Simulation summary

Calculations on germanium in an interstitial position in c-Si (charge +1, spin 1/2, about C3v symmetry, nucleus: Si with 4 Si at 2.34 to 2.49 Å and 1 Ge at 2.46 Å, 2.46 Å from the atom with the most spin, mean of 3 alike) with hybrid DFT (HSE06) (remark: this charge is never the stable one; probably depends on the cell's size; the isotropic part lacks core polarization) yield a ²⁹Si A-tensor principal component of least magnitude of -29.5 MHz, a middle principal silicon-29 HFC value by magnitude of -30.1 MHz and a silicon-29 hyperfine interaction along the principal axis of strongest coupling of -37.6 MHz.